First-principles data

the reaction SiI(CH3)3* → SiI(CH3)2* + CH3* on Mo(110) / rev-vdW-DF2 (remark: not checked against measurements) / reaction energy E$_{rxn}$, non-interacting separate adsorbates 0.68 eV
the reaction N2H4* → NH2NH* + H* on Ir(111) precovered with 1.2 (MeCp) per nm², 1.61 nm² cell / r²SCAN+rVV10//rev-vdW-DF2 (remark: not checked against measurements) / reaction energy E$_{rxn}$, non-interacting separate adsorbates -0.33 eV
CH$_{3}$C(CH)CHC(CH$_{3}$)CH$_{2}$O + O → CH$_{3}$C(C)CHC(CH$_{3}$)CH$_{2}$O + OH reaction with all species adsorbed on Ru(10-11) / RPBE//rev-vdW-DF2 (remark: not checked against measurements) / reaction energy E$_{rxn}$, non-interacting separate adsorbates 0.15 eV
the reaction CH3C(O)O* + O* → CH2C(O)O* + OH* on Rh(211) / r²SCAN+rVV10//rev-vdW-DF2 (remark: not checked against measurements; the slab's lower magnetic state isn't used) / reaction energy E$_{rxn}$, non-interacting separate adsorbates 0.03 eV
CH$_{3}$CH(CH$_{2}$)CH$_{3}$ ligand loss, Al(CH$_{3}$CH(CH$_{2}$)CH$_{3}$)Br$_{2}$* → AlBr$_{2}$* + CH$_{3}$CH(CH$_{2}$)CH$_{3}$*, on the Al/Sc-terminated (111) face of Al$_{3}$Sc / r²SCAN+rVV10//rev-vdW-DF2 (remark: this method puts whole depositions too far uphill) / reaction energy E$_{rxn}$, non-interacting separate adsorbates 0.32 eV
loss of one H atom from adsorbed CH$_{2}$NH to the surface, forming CHNH* and H*, on Si-terminated MoSi$_{2}$(112) in the tetragonal phase / RPBE//rev-vdW-DF2 (remark: not checked against measurements) / reaction energy E$_{rxn}$, non-interacting separate adsorbates 0.40 eV
the reaction SiCl2CH3* → SiClCH3* + Cl* on Si-terminated tetragonal WSi2(112) / rev-vdW-DF2 (remark: not checked against measurements) / reaction energy E$_{rxn}$, non-interacting separate adsorbates -0.36 eV
Cu (111), bare, reaction RuO4 → RuO4* (between the inhibitors) at a full inhibitor layer of butanoic acid (bound by nPrCOOH → C4H7O2* + ½ H2; 6.1 per nm²), less one molecule per cell,, simulation cell cross-section 1.48 nm² / optB88-vdW//r²SCAN+rVV10 (remark: not checked against measurements; the inhibitors move aside, over an unknown barrier) / E(adsorbed products) − E(separated reactants) -2.24 eV
H/Ge(100)-(2×1) at one H per dimer atom, reaction Ge-H* + BCl3 → Ge-BCl2* + HCl, simulation cell cross-section 1.28 nm² / HSE06-D3(BJ)//r²SCAN+rVV10 (remark: not checked against measurements) / E(adsorbed products) − E(separated reactants) 0.14 eV / reaction energy including product desorption, relative to the separated reactants 0.37 eV / product desorption energy 0.22 eV
amorphous Si$_{3}$N$_{4}$ substrate covered with NH$_{2}$ at 4.3 per nm² and NH at 4.3 per nm², etch step (*N)3SiF + HF(g) + H2O(g) → (*N)2SiF2 + *NH + H2O(g) (HF breaking the Si-N back bond, with H2O as the proton's relay), Si site, starting coordination 1 F (1.61 Å) + 3 N (1.74, 1.74, 1.75 Å), rupture of the 1.74 Å bond, lateral cell area 1.16 nm² / rev-vdW-DF2//r²SCAN+rVV10 (remark: not checked against measurements; its edge-sharing tetrahedra may be unusually reactive; one patch of a glass that a learned potential made; one site of one small amorphous model; the surface is metastable, as it has a lower form) / energy of reaction for infinitely separated reactants and products -1.03 eV / reaction energy from separated reactants to adsorbed products -1.67 eV / desorption energy of the gas-phase product 0.63 eV
HCHO* → CH$_{2}$* + O* on the Si-terminated TaSi$_{2}$(10-12) surface / r²SCAN+rVV10//rev-vdW-DF2 (remark: not checked against measurements; the surface itself rearranges) / reaction energy E$_{rxn}$, non-interacting separate adsorbates -1.36 eV
the reaction SiH3OCH(CH2N(CH3)2)(CH3)* → SiH2OCH(CH2N(CH3)2)(CH3)* + H* on Ni/Si-terminated NiSi(010) (axes b < a < c) / optB88-vdW//rev-vdW-DF2 (remark: not checked against measurements) / reaction energy E$_{rxn}$, non-interacting separate adsorbates -0.77 eV
W (110), bare, reaction AlMe3 → C3H8Al* + H* (by C-H scission; AlMe3 = trimethylaluminium) at a full inhibitor layer of bis(dimethylamino)dimethylsilane (bound by SiMe2(NMe2)2 → SiC4H12N* + C2H6N*; 1.3 per nm²), simulation cell cross-section 1.48 nm² / rev-vdW-DF2//r²SCAN+rVV10 (remark: not checked against measurements) / E(adsorbed products) − E(separated reactants) -1.05 eV
amorphous Si$_{44}$N$_{62}$H$_{26}$ (a model of SiN:H at 20 at.% H concentration), reaction Si-H + CH3OH → Si-OCH3 + H2 of one molecule with one Si-H bond, at one Si–H bond of length 1.49 Å chosen for an energetically low product, with nearest neighbours 1 H and 3 N for the attacked atom and 1 Si for the leaving atom / r²SCAN on r²SCAN+rVV10 geometries (remark: the same calculation in r2SCAN+rVV10 missed its lab check on reaction energies; the glass is a bond-switching model) / ΔE$_{rxn}$ (vs. free molecule + empty glass, by-product removed to the gas phase, negative = favourable) -1.24 eV
amorphous Ta$_{2}$O$_{5}$ with 4.7 OH/nm², reaction [C6H6N]* + HfCl4 → Cl* + [C6H6N]HfCl3 at a full inhibitor layer of aniline (bound by aniline + OH* → C6H6N* + H2O; 3.9 per nm²), less one molecule per cell,, simulation cell cross-section 1.27 nm² / HSE06-D3(BJ)//r²SCAN+rVV10 (remark: not checked against measurements; one patch of a glass that a learned potential made; the slab has a lower form) / reaction energy including product desorption, relative to the separated reactants 0.83 eV
Si(100)-(2×1), with one OH and one H on each dimer, and every OH on the same side of the row, reaction MoO2Cl2 → MoOCl2(H)* + O* (in which the surface's Si-Si bond parts, with what it took from the surface in brackets), 1.18 nm² cell / optB88-vdW//r²SCAN+rVV10 (remark: not checked against measurements; other bonds change too) / E(adsorbed products) − E(separated reactants) -1.99 eV
reaction Ti(N(CH3)2)3(NH2)(Cp)* → Ti(N(CH3)2)3(Cp)* + NH2* on N/Ti-terminated TiN(100) / rev-vdW-DF2 (remark: this method puts whole depositions too far uphill) / reaction energy E$_{rxn}$, non-interacting separate adsorbates 0.38 eV
surface reaction cyclo[CCHCHCHCH](ads) → cyclo[CCCHCHCH](ads) + H(ads) on CoSi(100) with mixed Co/Si termination / RPBE//rev-vdW-DF2 (remark: not checked against measurements) / reaction energy E$_{rxn}$, non-interacting separate adsorbates 0.79 eV
amorphous SiO$_{2}$ with 4.1 OH/nm², reaction O-H* + AlMe2(OiPr) → O-AlMe2* + iPrOH (AlMe2(OiPr) = isopropoxodimethylaluminium), simulation cell cross-section 1.45 nm² / rev-vdW-DF2//r²SCAN+rVV10 (remark: not checked against measurements; one patch of a glass that a learned potential made; the slab has a lower form) / E(adsorbed products) − E(separated reactants) -1.84 eV / reaction energy including product desorption, relative to the separated reactants -0.99 eV / product desorption energy 0.85 eV
otherwise H-covered Si(001)-2×1, reaction SiH2Cl* + H* → SiH2* + HCl(g) (elimination from an adsorbed fragment; the group's Cl leaves with the other site's H) at the two atoms of one dimer (Ge-SiH2Cl and Ge-H), 2.36 nm² cell / r²SCAN+rVV10 (remark: not checked against measurements) / best-site reaction energy, products separated 1.98 eV
the reaction CH3CH2CH3* → CH3CH2CH2* + H* on Al-terminated Al3Ta(110) / RPBE//rev-vdW-DF2 (remark: not checked against measurements) / reaction energy E$_{rxn}$, non-interacting separate adsorbates 0.77 eV
the reaction cyclo[CH(SiI2)CHCHCHCH]* → (Cp)* + SiI2* on Ni-terminated δ-Ni2Si(100) (axes b < a < c) / RPBE//rev-vdW-DF2 (remark: not checked against measurements; a bond is so stretched that an adsorbate may be little more than its pieces) / reaction energy E$_{rxn}$, non-interacting separate adsorbates 0.10 eV